Calculations on TlSc8Se3S9 (P-3m1) (temperature: 300) with Boltzmann equation in r²SCAN yield a mean fractional phonon linewidth at T = 300 K from r²SCAN Boltzmann transport calculations of 1.73 % and an off-diagonal fraction κ_OD/κ_L at 300 K (BTE, r2SCAN) of 10.44 %.